According to HSE06 on r²SCAN+rVV10 geometries, tetragonal ZrO2 in P42/nmc with Y at 6.25% and Gd at 6.25% of the cation sites and O vacancies at 3.12% of the O sites for charge neutrality (unstressed, disorder represented by a single Zr28Y2Gd2O62 quasirandom cell) (remark: not checked against measurements; 4f levels left out) has a calculated band gap (counting any defect levels) of 5.6 eV.
According to LDA on r²SCAN+rVV10 geometries, a shorted parallel-plate capacitor made of (0001)-oriented WZ Al0.67Sc0.33N and (111)-oriented, zirconium-terminated ZrN electrodes (8 cation layers, ordered alloy whose minority cations form zigzag chains, rocksalt ZrN pseudomorphic to the film, single ferroelectric domain, abrupt junctions) (remark: the same calculation in r2SCAN+rVV10 missed its lab check; a band edge may be pinned at the Fermi level; includes any change in the interface's bonding) has a change in the electron barrier on polarization switching (pointing away from the electrode minus toward it) of 0.40 eV.
At the RPBE//rev-vdW-DF2 level, CHC* + O* → C2* + OH* on Ru(10-15) (remark: a lower path, on which other bonds change too, may exist) shows an activation barrier from the separately adsorbed reactants of 2.31 eV.
According to r²SCAN-D4//ωB97X-D3(BJ), the gas-phase dissociative electron attachment e⁻ + SiMeEt → SiEt + CH3⁻ (remark: not checked against measurements) has a thermochemical threshold energy at 0 K of 3.04 eV.
According to DFT-r2SCAN, an O atom (bonded to 1 In, 1 Ga and 2 Zn; 3.99 Å from the defect) at an O vacancy holding one H (charge +1; as H on metal; the missing O was bonded to 1 Ga and 2 Zn; nearest metals Zn at 1.7 Å, Zn at 1.8 Å, Ga at 2.6 Å, Zn at 3.1 Å and Ga at 3.2 Å) in amorphous In-Ga-Zn-O (In:Ga:Zn = 1:1:2) (remark: not checked against measurements; a learned potential made the glass; without the cell's charged background, about 0.2 eV higher per unit of positive charge; with the core hole its sign may differ) has an initial-state O 1s binding-energy shift (relative to its element's mean in the defect-free film) of 0.23 eV and an initial-state O 1s binding-energy shift (relative to the same atom without the defect) of 0.01 eV.
According to DFT-r2SCAN, InP (F-43m) with Sn on 1.56% of the In sites (3.1×10²⁰ cm⁻³) (periodic array of neutral dopants, at the undoped r2SCAN+rVV10 lattice, no spin-orbit coupling) (remark: the same calculation in HSE06 missed its lab check; the sampled k-points may miss some valleys) has a rise of the absorption edge (undoped host with as many electrons in jellium) of 0.887 eV, an optical effective mass (undoped host with as many electrons in jellium) of 0.258 m_e and a unscreened plasma energy (undoped host with as many electrons in jellium) of 1.28 eV.
At the transition-state theory on r²SCAN+rVV10 level, the reaction B-N + H2 → B-H + H-N of one molecule with one B-N bond in amorphous SiBCN with 8% H (modelled as Si28B24N54C8H10) (at one 1.46 Å bond picked as typical, with the attacked B bonded to 2 N and 1 C, and the leaving N to 2 B and 1 Si at angles of 113° and 137° to the bond) (remark: not checked against measurements; the glass is a bond-switching model; other bonds change too; this glass's gap and easiest reactions may be those of defects; no tunnelling or back reaction) shows a log10 of the rate constant in s⁻¹ (once the molecule is beside the bond, 400 °C) of -5.5, a log10 of the rate per bond in s⁻¹ (in equilibrium with the gas at 1 bar, 400 °C) of -7.9, a log10 of the rate constant in s⁻¹ (once the molecule is beside the bond, 900 °C) of 0.7 and a log10 of the rate per bond in s⁻¹ (in equilibrium with the gas at 1 bar, 900 °C) of -1.9.
At the a collision-limit estimate on ωB97M(2)//PBE0-D3(BJ) level, the gas-phase reaction Zr(NH2)3(NMe2) → Zr(NH2)2(NMe2) + NH2 (remark: not checked against measurements) shows a log10 of an upper bound on the high-pressure rate constant in s⁻¹ (200 °C) of -27.9, a log10 of an upper bound on the high-pressure rate constant in s⁻¹ (300 °C) of -19.9 and a log10 of an upper bound on the high-pressure rate constant in s⁻¹ (400 °C) of -14.4.
At the HSE06 on r²SCAN geometries level, an In atom (bonded to 5 O at 2.03 to 2.39 Å) in In-Ga-O in the amorphous phase (In:Ga at. ratio 2:1) (pristine structure from quench run 1) (remark: such values missed their lab check, which had only other elements; a learned potential made the glass) shows a quadrupole coupling C_Q of ¹¹⁵In of -199 MHz.
According to r²SCAN-D4//ωB97X-D3(BJ), homolytic cleavage of the Cu–I bond in gaseous CuI (remark: not checked against measurements; includes a large, rough spin-orbit shift) has a bond dissociation energy at 0 K of 2.84 eV.
According to r²SCAN ΔSCF, an O atom (neighbours Zn at 1.98 Å (which has 6 O), In at 2.07 Å (6 O), In at 2.11 Å (6 O)) in amorphous In-Ga-Zn-O (In:Ga:Zn = 5:1:3) (pristine structure from quench run 1) (remark: not checked against measurements; a learned potential made the glass) has a core-level O 1s binding-energy shift (relative to its element's mean in the defect-free film) of -0.88 eV.
According to optB88-vdW//rev-vdW-DF2, CHCHCHCHCC on tetragonal WSi2(112) with Si termination (remark: the same calculation in rev-vdW-DF2 missed its lab check; the surface itself rearranges) has a formation energy (against CH4(g) and H2(g)) of 6.85 eV.
At the HSE06 ΔSCF on r²SCAN geometries level, a Ga atom (neighbours O at 1.85, 1.85 and 1.89 Å; H at 1.60 Å; nearest metal Zn at 2.89 Å; 1.6 Å from the defect) at interstitial H (charge -1; as H on metal; nearest metals Ga at 1.6 Å, Zn at 2.0 Å, In at 2.7 Å, Zn at 3.0 Å and Zn at 3.3 Å) in amorphous In-Ga-Zn oxide (In:Ga:Zn = 4:2:3) (remark: not checked against measurements; a learned potential made the glass; usually not the lowest form at this charge; without the cell's charged background, about 0.2 eV higher per unit of positive charge) shows a core-level Ga 2p binding-energy shift (relative to its element's mean in the defect-free film) of -0.27 eV.
At the RPBE//rev-vdW-DF2 level, the reaction cyclo[CCCHCHCH]* → CHCHCHCC* on Al-terminated θ-CuAl2(001) (remark: the surface itself rearranges) shows an activation barrier from the adsorbed reactant of 1.70 eV.
According to DFT-r2SCAN, an In atom (neighbours O at 2.12, 2.13, 2.15, 2.22 and 2.46 Å; nearest metal Zn at 2.98 Å) in amorphous In-Ga-Zn oxide (In:Ga:Zn = 1:1:4) (defect-free, quenched sample 1) (remark: not checked against measurements; a learned potential made the glass) has an initial-state In 1s binding-energy shift (relative to its element's mean in the defect-free film) of 0.41 eV.
At the PBEsol ΔSCF on r²SCAN+rVV10 geometries level, a C atom (bonded to 2 H, C and Sb; one of 3 alike) of gaseous triethylantimony (SbEt3) (in the isolated-molecule limit) (remark: its lab check passed, but lacked some of these elements) shows a core-level C 1s binding energy (from the vacuum level, calibrated to one measured line) of 289.81 eV and a core-level C 1s binding-energy shift (relative to C bonded to 4 H in gaseous CH4) of -1.03 eV.
At the PBE0-D3(BJ) level, gaseous BF3(PH3) shows a dipole moment of 2.04 D, a HOMO energy of -8.45 eV, a calculated HOMO-LUMO gap of 8.03 eV, a zero-point energy of 99.0 kJ/mol, a standard entropy at 298 K of 357 J/(mol K) and a harmonic wavenumber of the strongest infrared band of 1445 cm-1.
According to r²SCAN+rVV10, a β-Ga2O3(100) slab in vacuum (3 cation layers, bulk space group C2/m) (indices defined for lattice constants 12.2, 3.0, 5.8 Å, nothing adsorbed) (remark: not checked against measurements) has a polar displacement of the cations relative to the anions in the film's middle (in-plane magnitude) of 0.021 Å and a polar displacement of the cations relative to the anions in the film's middle (out-of-plane magnitude) of 0.009 Å.
According to r²SCAN+rVV10 on rev-vdW-DF2 geometries, an ordered monolayer of the carboxylic acid C7HF5O2 (R-COOH → RCOO* + ½ H2, R = pentafluorophenyl) on bare Cu(111) surface (3.04 molecules per square nanometre, with 1 in the computational cell) (remark: this kind of calculation missed its lab check; such changes were mostly too negative) has a change in work function on coating of -0.01 eV.
According to r²SCAN+rVV10, a free-standing (110) film of 8 cation layers cut from polar orthorhombic (Pca21) HfO2 (polar axis c, bare) (remark: not checked against measurements) has a surface stress along the cell's 5.04 Å edge (positive if tensile) of -2.72 N/m, a surface stress perpendicular to the cell's 5.04 Å edge (positive if tensile) of 0.77 N/m and a magnitude of the shear surface stress along the cell's 5.04 Å edge of 0.01 N/m.
At the r²SCAN+rVV10 level, ClF3 adsorbed on a freestanding MoS2 monolayer with one S vacancy per 16 top-layer S sites (coverage 0.72 per nm², reacted: split into F2Cl (unbound) and F (on Mo), 1 Cl-F bond opened) (remark: not checked against measurements; other products may be lower) shows a reactive adsorption energy from the gas (negative if exothermic) of -4.12 eV.
According to DFT-HSE06, Al on Si's site next to interstitial H in Si2N2O [Cmc21] (charge -1, spin 1/2, about C1 symmetry, nucleus: N with 2 Si at 1.68 Å and 1 Al at 1.84 Å, 2.46 Å from the atom with the most spin) (remark: this charge is never the stable one; the sign means little, as η is near 1) has a quadrupole coupling eQVzz/h of ¹⁴N of -1.47 MHz and a field-gradient asymmetry η of 0.94.
At the DFT-r2SCAN level, glide on (111) with slip vector 1/2[1-10] in ZnTe [#216] (shuffle set, 2% biaxial compressive strain in the slip plane) shows a slip vector length of 4.237 Å.
According to rev-vdW-DF2, solid Ti(C5H12N3)2(C5H5)Cl (C5H12N3 has SMILES CN(C)C(=[N-])N(C)C) (molecular crystal, space group P21/c, 4 formula units per primitive cell) has a shortest intermolecular Ti-C contact of 4.35 Å.
At the HISS level, an Au substitutional (Au_Ge) in diamond-cubic Ge [#227] (net spin moment: 0 μB for charge -1, 1 μB for charge -2) (remark: the spin is unsure; such values missed their lab check) shows an emission width at 0 K (electron capture at charge -1) of 0.08 eV and an emission width at 0 K (hole capture at charge -2) of 0.08 eV.
According to HSE06 (partly with r²SCAN force constants) + T-matrix and Boltzmann transport, interstitial Si in C [Fd-3m] (neutral, 2 unpaired electrons, 1e20 defects/cm³) (remark: the same calculation in r2SCAN missed its lab check; leaves out scattering by the defect's spin or reorientation; from a small supercell, whose images affect the defect strongly) has a lattice thermal conductivity at 300 K (with only the defect's force-constant change, as if it had no mass) of 712 W/(m K).
According to ωB97X-D3(BJ), gaseous ZnEt(NEtMe) (name: ethyl(ethylmethylamido)zinc) has a Hirshfeld charge on the Zn atom of 0.48 e, a Hirshfeld charge on the ethyl ligand of -0.22 e and a Hirshfeld charge on the ethylmethylamido ligand of -0.27 e.
According to ωB97X-D3(BJ), gaseous Si(SiMe3)Cl3⁻ (doublet, anion of: trichloro(trimethylsilyl)silane) has a zero-point energy of 3.162 eV.
According to ωB97M-V//ωB97X-D3(BJ), gaseous SnOF2 (name: difluorooxotin) has a O 2p share of the orbital emptied by vertical ionization of 92 %, a Sn 5p share of the orbital emptied by vertical ionization of 4 % and a root-mean-square radius of the orbital emptied by vertical ionization of 1.0 Å.
According to r²SCAN+rVV10 on rev-vdW-DF2 geometries, an ordered monolayer of the thiol C4H10S (R-SH → RS* + ½ H2, R = butyl) on bare Ni(111) surface (3.85 molecules per square nanometre, with 1 in the computational cell) (remark: not checked against measurements; uncertain by about 0.2 μB) has a change in the ferromagnetic slab's spin moment on coating of -0.3 μB per molecule.
At the transition-state theory on optB88-vdW//r²SCAN+rVV10 (no better than guessing on published processes) level, the initial uptake of MoCl5 after the inhibitor bis(dimethylamino)dimethylsilane (100 Pa; a full layer wherever it stays) on bare Pt(111) versus amorphous SiO2 with 4.1 OH per nm² (precursor at 10 Pa) (remark: r2SCAN+rVV10 missed its lab check on sticking probabilities; first steps on ideal surfaces, not a film's selectivity; one patch of a glass that a learned potential made; the slab has a lower form; this approach missed its lab check on selectivity; uptake on Pt(111) may be too high) shows a log10 of the uptake rate on Pt(111) over that on SiO2 (250 °C) of 6.6.
At the r²SCAN ΔSCF level, an O atom (neighbours Ga at 1.97 Å (which has 5 O), Zn at 2.01 Å (4 O), In at 2.06 Å (5 O), In at 2.27 Å (6 O); 3.12 Å from the defect) at interstitial H (charge -1; as H on metal; nearest metals Ga at 1.8 Å, In at 2.0 Å, Zn at 2.4 Å, In at 2.5 Å and Ga at 2.8 Å) in amorphous In-Ga-Zn-O (In:Ga:Zn = 3:2:1) (remark: not checked against measurements; a learned potential made the glass; usually not the lowest form at this charge; includes a lasting rearrangement of the glass; without the cell's charged background, about 0.2 eV higher per unit of positive charge) shows a core-level O 1s binding-energy shift (relative to its element's mean in the defect-free film) of 0.75 eV.